With SevenNet-l3i5 (machine-learned potential), we obtain for tetragonal Al4Mn4SiGe3 (No. 107) a shear modulus (Hill average) of 45.07 GPa, a Young's modulus (Hill average) of 122.2 GPa, a highest zone-centre vibration of the computed cell of 384.6 cm⁻¹, an energy of mixing from MnAlGe and MnAlSi in the P4/nmm structure of 2.089 meV/atom, a Poisson's ratio (Hill average) of 0.356 and a longitudinal speed of sound in a polycrystal of 6.104 km/s.

With DFT-PBEsol, we obtain for triclinic TiHfPb2Se6 (No. 2) a shear modulus (Hill average) of 14.18 GPa, a Young's modulus (Hill average) of 37.11 GPa, a highest zone-centre vibration of the computed cell of 274.1 cm⁻¹, a Poisson's ratio (Hill average) of 0.308, a longitudinal speed of sound in a polycrystal of 2.653 km/s and a transverse speed of sound in a polycrystal of 1.396 km/s.

Calculations on cubic HgSrKP (No. 216) with PET-MAD-S 1.6 (machine-learned potential) yield a shear modulus (Hill average) of 18.26 GPa, a Young's modulus (Hill average) of 46.33 GPa, an elastic constant C11 of 60.30 GPa, an elastic constant C12 of 19.94 GPa, an elastic constant C44 of 17.08 GPa and a Poisson's ratio (Hill average) of 0.269.

With PET-OMat-S (machine-learned potential), we obtain for rhombohedral Al4InP2N3 (No. 160) a shear modulus (Hill average) of 54.44 GPa, a Young's modulus (Hill average) of 140.4 GPa, an elastic constant C11 of 178.9 GPa, an elastic constant C12 of 62.56 GPa, an elastic constant C13 of 68.85 GPa and an elastic constant C33 of 255.5 GPa.

Calculations on pyrite-type ruthenium disulphide (P = 9 GPa) with PET-OMAD-S (machine-learned potential) yield a shear modulus (Hill average) of 131.6 GPa, a Young's modulus (Hill average) of 330.0 GPa, an elastic constant C11 of 474.4 GPa, an elastic constant C12 of 97.88 GPa, an elastic constant C44 of 103.2 GPa and a Poisson's ratio (Hill average) of 0.254.

Calculations on rhombohedral ScGa3Zn2O8 (No. 166) with SevenNet-0 (machine-learned potential) yield a shear modulus (Hill average) of 61.34 GPa, a Young's modulus (Hill average) of 162.7 GPa, an elastic constant C11 of 250.8 GPa, an elastic constant C12 of 115.7 GPa, an elastic constant C13 of 99.87 GPa and an elastic constant C33 of 268.0 GPa.

With DFT-PBEsol, we obtain for triclinic TlPS2Se2 (No. 1) a shear modulus (Hill average) of 10.25 GPa, a Young's modulus (Hill average) of 26.04 GPa, a Poisson's ratio (Hill average) of 0.270, a longitudinal speed of sound in a polycrystal of 2.596 km/s and a transverse speed of sound in a polycrystal of 1.457 km/s.

With SevenNet-0 (machine-learned potential), we obtain for La2RuCu3 (R-3m) a shear modulus (Hill average) of 17.21 GPa, a Young's modulus (Hill average) of 48.75 GPa, an elastic constant C11 of 120.3 GPa, an elastic constant C12 of 101.9 GPa, an elastic constant C13 of 72.81 GPa and an elastic constant C33 of 138.4 GPa.

With SevenNet-l3i5 (machine-learned potential), we obtain for tetragonal In2Zn2Lu3Y (No. 107) (remark: doubtful: it relaxed to a cell whose proportions differ from the given one's by over 8%) a shear modulus (Hill average) of 15.47 GPa, a Young's modulus (Hill average) of 42.78 GPa, a highest zone-centre vibration of the computed cell of 135.9 cm⁻¹, an energy of mixing from Y2ZnIn and Lu2ZnIn in the P4/mmm structure of 1.452 meV/atom, a Poisson's ratio (Hill average) of 0.383 and a longitudinal speed of sound in a polycrystal of 3.093 km/s.

Calculations on Nb2Si (I4/mcm) with PET-OMAD-S (machine-learned potential) yield a shear modulus (Hill average) of 65.59 GPa, a Young's modulus (Hill average) of 172.0 GPa, an elastic constant C11 of 232.3 GPa, an elastic constant C12 of 125.6 GPa, an elastic constant C13 of 120.8 GPa and an elastic constant C33 of 179.7 GPa.

With PET-OMAD-S (machine-learned potential), we obtain for chalcopyrite copper gallium disulfide a shear modulus (Hill average) of 33.96 GPa, a Young's modulus (Hill average) of 89.67 GPa, an elastic constant C11 of 110.1 GPa, an elastic constant C12 of 69.46 GPa, an elastic constant C13 of 70.02 GPa and an elastic constant C33 of 109.2 GPa.

With DFT-PBEsol, we obtain for hexagonal NaCsS (No. 194) a shear modulus (Hill average) of 12.96 GPa, a Young's modulus (Hill average) of 32.32 GPa, an elastic constant C11 of 46.11 GPa, an elastic constant C12 of 17.33 GPa and an elastic constant C13 of 12.63 GPa.